monoclinic HfO2 in P21/c, In on Hf's site next to Nb on Hf's site, net spin 1 μB at charge +1 and 0 μB at charge 0; DD-r²SCAN (remark: the host itself traps this carrier about as well); transition level above valence band (+1/0): 0.89 eV; transition level below conduction band (+1/0): 5.69 eV
Sb adatom on single-layer 1T-PtS2; rev-vdW-DF2 (remark: not checked against measurements; functionals disagree on its spin); adsorption energy from the free atom (negative if bound): -0.865 eV
a free-standing (001) film of 6 cation layers cut from polar orthorhombic (Pca21) ZrO2, polar axis c, 1×2 cell, with 2 × (OH⁻ added on the positive face and H⁺ added on the negative face), doped with 1 Al for Zr and 1 F for O per 53 Å² cell, dopants in the outermost cation layer at the polarization's negative face; one-shot HSE06 on r²SCAN+rVV10 orbitals and geometries (remark: not checked against measurements; sensitive to the arrangement of H; the k-mesh can miss a band edge); ionisation energy (polarization's positive face): 7.27 eV; ionisation energy (polarization's negative face): 7.38 eV; electron affinity (polarization's positive face): 2.22 eV; electron affinity (polarization's negative face): 2.33 eV; calculated band gap (counting any surface states): 5.05 eV
GeSe2 glass, reaction Se-Se + CH3OH → Se-OCH3 + H-Se of one molecule with one Se-Se bond, at one 2.36 Å bond picked for a low transition state, with the attacked Se bonded to 1 Ge and 1 Se, and the leaving Se to 1 Se and 1 Ge at an angle of 101° to the bond; transition-state theory on r²SCAN+rVV10 (remark: not checked against measurements; a learned potential made the glass; may be several orders of magnitude too high; a higher saddle may lie on the way; no tunnelling or back reaction); log10 of the rate constant in s⁻¹ (once the molecule is beside the bond, 25 °C): -14.3; log10 of the rate per bond in s⁻¹ (in equilibrium with the gas at 1 bar, 25 °C): -16.9
hexagonal lanthanum oxide in P-3m1, Fe_La, total spin moment of 5 μB in the +4 charge state and 4 μB in the +3 charge state; r2SCAN meta-GGA (remark: the same atoms are lower as another defect; the spin is unsure; may be a broken-symmetry spin state; one charge would lose its carrier to a band); mass-weighted displacement ΔQ between the charge states (+4/+3): 2.78 amu^½ Å; largest displacement of an atom between the charge states (+4/+3): 0.40 Å
an N dangling bond (backed by two Si) near the interface of Si3N4 on the polar faces of GaN, 5.4 Å into the amorphous Si3N4 from interface 1, the Ga face, (0001), of GaN against Si3N4; TASK (remark: one site in one model; the same calculation in HSE06 missed its lab check); transition level above valence band of GaN (+1/0): 0.82 eV; transition level above valence band of GaN (0/-1): 1.33 eV
Ru2Al3 in I4/mmm, Ag on Ru's site; PBEsol on r²SCAN geometries (remark: not checked against measurements); solution energy (against bulk Ag and bulk Ru): 1.27 eV
InAs (F-43m) with F on 3.12% of the As sites (5.6×10²⁰ cm⁻³), periodic array of neutral dopants, at the undoped r2SCAN+rVV10 lattice, second-lowest competing form, site symmetry -43m; r2SCAN meta-GGA (remark: not checked against measurements); energy relative to the preferred form with site symmetry mm2: 0.68 eV; mean nearest-neighbor distance of F: 2.461 Å; displacement of F from the lattice site: 0.00 Å
Rh-for-Ti substitution in amorphous TiSi, average over sites; r2SCAN meta-GGA (remark: not checked against measurements; a learned potential made the glass; some hops don't start from their lowest state; some hops differ from the host atom's; sites were chosen for an easy hop of the host's atom); binding energy to a neighbouring Ti vacancy (positive if they attract): -0.30 eV; activation energy of the vacancy hop relative to Ti's own (barrier difference less binding): 0.07 eV
Σ27 (115)[1-10] symmetric tilt grain boundary in bcc Ta; RPBE (remark: not checked against measurements; may depend on the cell's size); work of separation: 3.70 J/m²
molybdenum phosphide (MoP) in P-6m2, vacancy-assisted Pd migration, substitutional on the P site, paired with V_P; PBEsol on r²SCAN geometries (remark: not checked against measurements; activation energies built on it missed their lab check); migration barrier (within the (001) plane): 1.71 eV; upper bound on the migration barrier (in all three dimensions): 4.09 eV; top of the highest hop in which the guest moves (above the lowest guest-vacancy pair): 1.29 eV
Ti(N(CH3)2)Cl2 adsorbed on Si/Ti-terminated Ti5Si3(0001); optB88-vdW//rev-vdW-DF2 (remark: the same calculation in rev-vdW-DF2 missed its lab check; the program warned about an electronic state); formation energy (against Ti(s), CH4(g), NH3(g), HCl(g) and H2(g)): -4.74 eV
diamond(100)(2×1) + 4.0 Cl/nm², adsorbed on the bare symmetric-dimer surface, reaction HCl(g) → Cl(surface) + 1/2 H2(g), surface area of 1.01 nm² per cell; RPBE//r²SCAN+rVV10 (remark: r2SCAN+rVV10 missed its lab check on metals; r2SCAN+rVV10's magnetism here may be an artefact); mean reaction energy (from zero up to this coverage): -0.78 eV
gas-phase reaction Al(CH3CH(CH3)O)(CH3)2 + Si(OH)3(Si(OH)3) → Al(CH3CH(CH3)O)(Si(OH)3)(CH3) + Si(OH)3(CH3), second reactant: a molecular model of an oxygen vacancy, which is an Si-Si bond; surface modeled: silica; ωB97M-V//ωB97X-D3(BJ) (remark: not checked against measurements; the pair has a much lower bound form, so the molecule may stay on the site instead); reaction enthalpy at 298 K: -9.6 kJ/mol; Gibbs energy of reaction at 100 °C and 1 bar: -12.0 kJ/mol; Gibbs energy of reaction at 200 °C and 1 bar: -12.6 kJ/mol; Gibbs energy of reaction at 300 °C and 1 bar: -13.2 kJ/mol; Gibbs energy of reaction at 400 °C and 1 bar: -13.8 kJ/mol
4H-SiC(000-1), with one H on each top C atom, after adsorbing 2.0 H per nm², 0.98 nm² cell; r²SCAN+rVV10 (remark: a rebuilt layer, which a real surface needn't reach; on the hexagonally stacked one of this polytype's two terraces; this method missed its lab check on level shifts); highest occupied level of the slab's upper half (relative to vacuum): -4.34 eV; lowest unoccupied level of the slab's upper half (relative to vacuum): -1.41 eV
CHC* → CH* + C* on the Si/Ti-terminated C54-TiSi2(131) surface (a < b < c); harmonic transition-state theory on r²SCAN+rVV10//rev-vdW-DF2 (remark: the same calculation in rev-vdW-DF2 missed its lab check on barriers); log10 of the forward rate constant in s⁻¹ (200 °C): -1.7; log10 of the forward rate constant in s⁻¹ (300 °C): 0.9; log10 of the forward rate constant in s⁻¹ (400 °C): 2.7